Simulation summary

## TiNb2Mo5 (space group I4/mmm), Hf substituting for Ti, 1 in 4
DFT-r2SCAN results
energy of substitution: 0.31 eV

## BaCuBiTe3 (space group P-1), Sb substituting for Bi, 1 in 6
DFT-r2SCAN results
energy of substitution: 0.42 eV

## gamma′-trinickel aluminide (space group Pm-3m, cubic), zinc replacing nickel, site fraction 1/24
DFT-r2SCAN results
energy of substitution: 0.05 eV

## TiCr2 (space group Fd-3m, cubic), manganese replacing chromium, site fraction 1/16
vdW-DF-cx results
remark: doubtful: it includes the strain energy of another functional's geometry
energy of substitution: -0.47 eV

## Pb4Cd2SnTe7 (space group Cm, monoclinic), gallium replacing lead (site 2 of 4), site fraction 1/12
DFT-HSE06 results
remark: doubtful: it includes the strain energy of another functional's geometry
energy of substitution: 0.80 eV

## zircon (ZrSiO4), sodium replacing silicon, site fraction 1/6
DFT-HSE06 results
remark: doubtful: it includes the strain energy of another functional's geometry
energy of substitution: 12.85 eV

## BaPbHf2O6 (space group Amm2, orthorhombic), niobium replacing hafnium, site fraction 1/6
MACE-MPA-0 (machine-learned potential) results
energy of substitution: 2.81 eV

## 1T-titanium disulfide (space group P-3m1, trigonal), ruthenium replacing titanium, site fraction 1/9
rVV10 results
energy of substitution: 3.41 eV

## Cd5Hg3Se4Te4 (space group Pm, monoclinic), silver replacing mercury (site 1 of 3), site fraction 1/6
DFT-HSE06 results
remark: doubtful: it includes the strain energy of another functional's geometry
energy of substitution: 0.95 eV

## Ga4Al4NP7 (space group P1), In substituting for Ga (site 1 of 4), 1 in 8
r2SCAN+D4 results
energy of substitution: 0.61 eV

## YCuSi (space group P63/mmc, hexagonal), aluminum replacing silicon, site fraction 1/8
optPBE-vdW results
remark: doubtful: it includes the strain energy of another functional's geometry
energy of substitution: 0.82 eV

## SrTiPt2Al (space group I-4m2, tetragonal), mercury replacing aluminum, site fraction 1/5
DFT-HSE06 results
energy of substitution: 1.36 eV

## Hf2Ti2S5Se3 (space group Pm, monoclinic), chlorine replacing selenium (site 1 of 3), site fraction 1/6
PET-OMat-S+D3(BJ) (machine-learned potential) results
energy of substitution: -1.14 eV

## Fe3PtN (space group R-3m, rhombohedral), phosphorus replacing nitrogen, site fraction 1/7
MACE-MPA-0 (machine-learned potential) results
energy of substitution: 1.69 eV

## CaGe2O5 (space group P-1, triclinic), silicon replacing oxygen (site 1 of 5), site fraction 1/20
DFT-HSE06 results
energy of substitution: 5.72 eV

## scheelite-type ScVO4 (space group I41/a), Lu substituting for V, 1 in 8
r2SCAN+D3(BJ)-ATM results
energy of substitution: 2.59 eV

## LiNbO3-type ZnTiO3 (space group R3c), Sc substituting for Zn, 1 in 8
DFT-r2SCAN results
energy of substitution: -4.05 eV

## FeRh4Si2 (space group R-3m, rhombohedral), chromium replacing iron, site fraction 1/4
DFT-PBEsol results
energy of substitution: 0.28 eV

## 6R-tantalum diselenide, ruthenium replacing tantalum (site 1 of 2), site fraction 1/8
rVV10 results
energy of substitution: 0.69 eV

## Sn5Te7 (space group P-3m1), Br substituting for Te (site 1 of 4), 1 in 21
r2SCAN+rVV10 results
energy of substitution: -0.93 eV

## La3Rh9P2 (space group P-3m1, trigonal), sulfur replacing phosphorus, site fraction 1/4
DFT-PBEsol results
energy of substitution: 0.79 eV

## ZrNbSe2Te2 (space group P2/m, monoclinic), chlorine replacing tellurium, site fraction 1/8
HSE06+D3(BJ) results
energy of substitution: -1.41 eV

## Bi2Al4O9 (space group Pbam), Cd substituting for Al (6-fold site), 1 in 8
WC results
remark: doubtful: it includes the strain energy of another functional's geometry
energy of substitution: 7.40 eV

## perovskite LiNiH3, fluorine replacing hydrogen, site fraction 1/24
PET-MAD-S 1.6 (machine-learned potential) results
energy of substitution: -2.49 eV